| compound | space group | method | calculated VBM–CBM gap [eV] |
|---|---|---|---|
| L12 Pt3Ga | Pm-3m, no. 221 | HSE06 hybrid DFT | 0.0 |